Calculated properties

According to r2SCAN+U shifted to the HSE06 gap, Ba2NdMoO6 (P-1) has a refractive index at long wavelengths of 2.20, an electronic permittivity of 4.82, a refractive index at 589 nm of 2.28, a birefringence at long wavelengths of 0.055, a birefringence at 589 nm of 0.068 and an onset of direct absorption at 1 per μm of 3.08 eV.
At the r2SCAN+rVV10 shifted to the HSE06 gap level, Ge1 K1 Rb1 S2 Se1 (C2/m, No. 12) shows a refractive index at long wavelengths of 2.00, an electronic permittivity of 4.01, a refractive index at 589 nm of 2.08, a birefringence at long wavelengths of 0.160, a birefringence at 589 nm of 0.191 and a Abbe number of 18.